Calculated properties

* non-crystalline InGaZnO4, O atom (bonded to 2 In and 1 Ga; 2.79 Å from the defect) at an O vacancy holding one H (charge -1; as H on metal; the missing O was bonded to 2 Ga and 1 Zn; nearest metals Ga at 1.5 Å, Ga at 1.5 Å, Zn at 2.0 Å, Zn at 3.8 Å and In at 3.8 Å): r2SCAN (remark: not checked against measurements; a learned potential made the glass; metals trap two of the electrons, and in HSE06 such forms are almost never as stable as charge +1; without the cell's charged background, about 0.2 eV higher per unit of positive charge; with the core hole its sign may differ) O 1s binding energy shift without final-state effects, relative to the O average in the defect-free film -0.35 eV, O 1s BE shift (initial state only, same atom, defective minus pristine) -0.23 eV
* single Mo atom inserted into an amorphous SiCN:H network with 21 at.% H, EF at midgap: DD-PBE0 on r2SCAN geometries (remark: not checked against measurements; the glass is a bond-switching model; no lower charge was tried; the guest binds to a flaw of the glass in some cells) ground-state charge state 0.00 e
* a Si dangling bond (backed by two Si and one O) near the interface of HfO2 on Si(001), 0.6 Å into the Si from interface 2, the lower (001) face of Si against HfO2, total charge -1, reaction: Si-H → H in one of that atom's back bonds: r2SCAN + transition-state theory with a kT/h prefactor (remark: one path at one site in one model; a carrier stays in the bands, so the reacting atoms have another charge; the same calculation in HSE06 missed its lab check) log₁₀ of the forward reaction rate (s⁻¹) including zero-point energy at 125 °C -11.8, log₁₀ of the forward reaction rate (s⁻¹) including zero-point energy at 400 °C -1.4
* clean wurtzite ZnO(10-10) slab, ordered monolayer of the carboxylic acid C13H10O2 (R-COOH → RCOO* + H*, R = biphenyl-4-yl, H* on a surface anion), 2.98 molecules/nm², 1 per cell: optB88-vdW on rev-vdW-DF2 geometries (remark: this kind of calculation missed its lab check; such changes were mostly too negative) coating-induced vacuum level shift without band bending -1.11 eV
* cubic Y2O3 in Ia-3, cubic, Ni_{Y} center, yttrium site having 6 oxygen neighbours, mean distance 2.28 Å, excess of spin-up over spin-down worth 0 μB at charge +1 and 1 μB at charge 0: DD-r2SCAN (remark: the host also self-traps holes; such values missed their lab check) classical (Franck-Condon) emission energy for radiative hole capture at charge 0 0.41 eV, vertical excitation energy from the VBM to the defect level, initial charge state +1 2.52 eV
* gaseous LaCl3(PMe3)⁻, doublet, anion of: trichloro(trimethylphosphine)lanthanum: ωB97X-D3(BJ) lanthanum–chlorine distance (centre to ligand) 2.711 angstrom, La–P distance 3.013 angstrom, smallest angle subtended at lanthanum by two bonded chlorine atoms 113 degrees, max. bond angle Cl-La-Cl 118 degrees, smallest angle subtended at lanthanum by its chlorine and phosphorus neighbours 74 degrees, largest Cl–La–P bond angle 162 degrees
* 4H-SiC, Be_{Si}-Cl_{C}, 4H polytype, charge 0, spin 1/2, on the hexagonal site of C and the quasi-cubic site of Si, about C1 symmetry, nucleus: C with 4 Si at 1.83 to 1.90 Å, 1.83 Å from the atom with the most spin, the lower in isotropic coupling's size of 2 such: HSE06 ¹³C Fermi contact term a 22.8 MHz, dipolar ¹³C hyperfine coupling constant T (A∥ = a_iso + 2T) 2.33 MHz, spin density integrated over the atom's Voronoi cell 0.030 electrons, spin-up minus spin-down s occupation in the atom's PAW sphere 0.003 electrons, Np↑ − Np↓ in the atom's PAW sphere 0.006 electrons
* single In atom adsorbed at an A-type, square-microfaceted step of Pt(111): transition-state theory on PBEsol (remark: the same calculation in r2SCAN+rVV10 missed its lab check on barriers) terrace diffusion hop rate per path at 25 °C 2.5e+10 s⁻¹, terrace diffusion hop rate per path at 100 °C 5.5e+10 s⁻¹
* wurtzite AlN in P63mc, hexagonal, Mn_{Al} center, charge 0, spin 2, about C3v symmetry, nucleus: N with 1 Mn at 1.91 Å and 3 Al at 1.91 Å, 1.91 Å from the atom with the most spin: HSE06 a_iso(¹⁴N) -3.37 MHz, dipolar hyperfine coupling T of ¹⁴N (A∥ = A_iso + 2T) -1.88 MHz, ¹⁴N quadrupole coupling constant e²qQ/h 1.85 MHz, nuclear quadrupole coupling asymmetry η 0.00, spin density integrated over the atom's Voronoi cell -0.079 electrons, spin-up minus spin-down s occupation in the atom's PAW sphere -0.006 electrons
* non-crystalline In–Ga–Zn oxide with [In]:[Ga]:[Zn] = 2:1:3, Zn atom (bonded to 4 O; 3.19 Å from the defect) at interstitial H (charge +1; as a hydroxyl; nearest metals Zn at 2.2 Å, Zn at 2.4 Å, Zn at 2.4 Å, Zn at 2.5 Å and Zn at 3.2 Å): r2SCAN (remark: not checked against measurements; a learned potential made the glass; includes a lasting rearrangement of the glass; without the cell's charged background, about 0.2 eV higher per unit of positive charge; with the core hole its sign may differ) Zn 1s binding energy shift without final-state effects, relative to the Zn average in the defect-free film -0.26 eV, Zn 1s BE shift (initial state only, same atom, defective minus pristine) 0.10 eV
* the reaction CH3OH* → CH3* + OH* on Al/Ru-terminated RuAl(110): RPBE//rev-vdW-DF2 (remark: the path may rise further; only an estimate, as no saddle converged) forward barrier Ea,fwd, referenced to the adsorbed reactant 0.93 eV, ETS relative to the gas-phase reactant 0.77 eV
* cubic GaAs, Ga_{As} center, overall spin moment 1 μB when the defect charge is -1, 0 μB when it is -2: r2SCAN (remark: such values missed their lab check) Franck–Condon shift dFC in charge state -1, from the geometry of charge state -2 0.14 eV, Huang–Rhys S of the final charge state -1 after a vertical transition at the geometry of charge state -2 8.9, effective phonon energy at charge -1, -1/-2 configuration coordinate 15 meV, Franck–Condon shift dFC in charge state -2, from the geometry of charge state -1 0.19 eV, Huang–Rhys S of the final charge state -2 after a vertical transition at the geometry of charge state -1 10, effective phonon energy at charge -2, -1/-2 configuration coordinate 18 meV
* cubic TaC in Fm-3m, cubic, unsupported (100) film with a thickness of 2.23 nm, made, 10 atomic layers thick, [011] transport direction, T = 300 K: PBEsol + non-self-consistent spin-orbit coupling on rescaled r2SCAN geometries (remark: not checked against measurements) ballistic electrical conductance per unit transverse length 28.4 G₀/nm, ballistic conductance per unit area 0.990 ×10¹⁵ S/m², per-area ballistic conductance ratio (G/A)/(G/A)_bulk 0.916, conductivity relative to bulk at the same constant relaxation time 0.820
* β-ZrF4(-111), reaction ZrBr3* + F* + SiBr4(g) → ZrBr4* + SiFBr3(g) at a top Zr atom (originally bonded to 6 F), 1.80 nm² cell: r2SCAN+rVV10 (remark: not checked against measurements; a state may be metastable) ΔE_rxn for the ligand-uptake step 0.31 eV
* parallel bilayer GaS at the midpoint of the sliding path from AbbA BccB to AbbA CaaC, P⊥ = 4 GPa, sites bottom → top, anions uppercase: HSE06-D3(BJ) on r2SCAN+rVV10 geometries (remark: not checked against measurements; sensitive to the layer spacing, which this method didn't relax) energy or enthalpy relative to AbbA BccB stacking 47.93 meV per unit cell
* antipolar Pbca-Hf0.5Zr0.5O2 with 6.25% of the host cations replaced by sodium and 4.69% of the oxygen sites left vacant to compensate, stress-free, Hf15Zr15Na2O61 SQS supercell, one configuration: PBEsol (remark: not checked against measurements) relative energy (polar Pca2_1 phase = 0) -22.8 meV per formula unit
* post-reaction complex of the ligand exchange TaBr5 + GeH4 → TaHBr4 + GeH3Br in the gas phase, 2S+1 = 1: PW6B95-D3(BJ)//ωB97X-D3(BJ) (remark: not checked against measurements) enthalpy change from the free reactants at 298 K 17.5 kJ/mol
* amorphous InGaO_x (In/Ga = 2/1), H atom (of a hydroxyl; nearest O at 0.992 and 1.80 Å; its O has In at 2.09 Å (which has 5 O), In at 2.14 Å (6 O), In at 2.55 Å (6 O)) at interstitial H (charge +1; as a hydroxyl; nearest metals In at 2.5 Å, In at 2.5 Å, In at 2.8 Å, In at 3.0 Å and In at 3.1 Å): r2SCAN (remark: such values missed their lab check, which had only other elements; a learned potential made the glass) C_Q(²H) 0.216 MHz, asymmetry parameter of the nuclear quadrupole interaction 0.08
* gaseous NiCl2, name: nickel dichloride: PBE0-D3(BJ)//ωB97X-D3(BJ) (remark: not checked against measurements; this method's vertical and adiabatic electronic energies are in an impossible order, so at least one is poor) IP_vert 11.06 eV
* (0001) surface of fluorinated α-Al2O3, 15.3 F atoms/nm², reaction Al(OiPr)2* + F* → Al vacancy + AlF(OiPr)2(g) at a top Al atom (originally bonded to 3 O and 3 F), cell area 1.37 nm²: rev-vdW-DF2//r2SCAN+rVV10 (remark: not checked against measurements; a state may be metastable) E_des of the etch product 3.72 eV
* amorphous In-Ga-Zn oxide (In:Ga:Zn = 1:1:2), O atom (bonded to 3 In and 1 Zn at 1.96 to 2.25 Å), defect-free, quenched sample 8: r2SCAN (remark: such values missed their lab check; a learned potential made the glass; the sign means little, as η is near 1) ¹⁷O QCC (C_Q) -1.41 MHz, asymmetry parameter of the nuclear quadrupole interaction 0.95
* Ru(cyclo-CCHCHCHCH)(C2H5)(CO)2* → Ru(C2H5)(CO)2* + cyclo-CCHCHCHCH* on Ru(10-11): rev-vdW-DF2 (remark: this method puts whole depositions too far uphill; a ligand is bound by another atom than usual; an adsorbate's ring lies on the surface, and has nearly left its metal) reaction energy with each species adsorbed separately 0.03 eV
* wurtzite GaN co-doped with Zn (8.33% of cation sites) and Zr (8.33% of cation sites), (0001) film, 0% biaxial strain, Ga40Zn4Zr4N48 SQS cell, homogeneous polarization switching via the h-BN-like structure: r2SCAN+rVV10 average volume per cation in the transition-state structure 22.59 Å3, axial ratio c/a of the saddle-point configuration 1.557, theoretical band gap Eg (at the transition state) 1.94 eV
* α-cristobalite SiO2(101) with 4.9 single silanols per nm², etch step (*O)SiF3 + FNO(g) → *ONO + SiF4(g) (FNO breaking the last Si-O back bond; once the site has reacted with 2 HF), 1.63 nm² cell: RPBE//r2SCAN+rVV10 (remark: not checked against measurements) adsorption energy E_ads before reaction (negative = exothermic) -0.07 eV, ΔE_rxn with reactants and products at infinite separation -0.21 eV, ΔE (separated reactants → adsorbed products) 0.12 eV, desorption energy of the gas-phase product -0.33 eV
* F-43m ZnTe host with chlorine incorporated at 1.56% of the tellurium lattice positions (2.8×10²⁰ cm⁻³), non-SOC calculation, ordered array of charge-neutral dopants, undoped r2SCAN+rVV10 cell parameters: r2SCAN (remark: not checked against measurements; the sampled k-points may miss some valleys) penetration of the Fermi level into the conduction band of the impurity-free host with as many electrons in a uniform positive background 0.485 eV
* wurtzite AlN with Mg on 8.33% of the cation sites and Hf on 8.33% of the cation sites, (0001) film at -1% biaxial strain, one quasi-random Al40Mg4Hf4N48 cell, lowest unconstrained path found for polarization reversal in 48 formula units: PBEsol (remark: not checked against measurements) ferroelectric switching energy barrier 86.7 meV per formula unit
* a single Bi adatom at an A step (with a square microfacet) of Co(0001): RPBE relative energy of the lower-edge step site (terrace = 0) -0.584 eV
* non-crystalline In–Ga–Zn oxide with [In]:[Ga]:[Zn] = 1:4:1, O atom (of those within 4 Å) whose 1s level changes most at an O vacancy (charge 0): HSE06 ΔSCF on r2SCAN geometries (remark: not checked against measurements; a learned potential made the glass; some sites may ionize in a larger cell; some sites include a lasting rearrangement of the glass) mean shift in O 1s core-electron binding energy (ΔCEBE) across 32 sites, measured from the oxygen average in the defect-free film -0.12 eV, lowest O 1s core-level shift among 32 sites, relative to the mean O 1s binding energy of the defect-free film -1.23 eV, highest of 32 site-resolved oxygen 1s binding-energy shifts, with the oxygen mean in the defect-free film taken as zero 0.94 eV, dispersion (1 s.d.) of oxygen 1s core-level shifts among 32 sites 0.55 eV, average O 1s binding energy shift of the 8 O atoms coordinated by 3 Ga, with respect to the O average in the defect-free film 0.08 eV, O 1s XPS binding energy shift from the oxygen average of the defect-free film, mean of the 8 sites coordinated to 1 In and 2 Ga 0.06 eV
* an O vacancy near the interface of nitrided SiO2 on Si(001), 1.1 Å into the amorphous SiO2 from interface 1, at a site bonded to 2 Si: TASK (remark: one site in one model; the same calculation in HSE06 missed its lab check) effective U for charge state +1 -2.26 eV
* B/P co-doped amorphous silica (3 B and 2 P per 14 Si, Si28B6P4O75 supercell), reaction B-O + H2S → B-SH + H-O of one molecule with one B-O bond, minimum over the sampled bonds of this type: r2SCAN on r2SCAN+rVV10 geometries (remark: the same calculation in r2SCAN+rVV10 missed its lab check on reaction energies; the glass is a bond-switching model) E(product) − E(empty glass) − E(free molecule) 0.22 eV
* amorphous GeSe2, reaction Ge-Se + H2S → Ge-SH + H-Se of one molecule with one Ge-Se bond, at one 2.4 Å bond picked for a low transition state, with the attacked Ge bonded to 4 Se, and the leaving Se to 2 Ge at an angle of 81° to the bond: PBE0-D3(BJ) on r2SCAN+rVV10 geometries (remark: the same calculation in r2SCAN+rVV10 missed its lab check on reaction energies; a learned potential made the glass) E(product) − E(empty glass) − E(free molecule) -0.05 eV
* diamond cubic Si, As_{Si}-Cl_{i}, total magnetic moment 1 μB for q = +1 and 0 μB for q = 0, metastable configuration at q = +1: r2SCAN (remark: it has rearranged away from the named sites; one charge is never the lowest (negative U); one charge would lose its carrier to a band; from an extrapolated curve; such barriers missed their lab check, and real ones can be far lower) activation barrier for capture of an electron at charge +1, Marcus model 0.29 eV, non-radiative hole-capture barrier by Marcus theory, starting from charge state 0 0.07 eV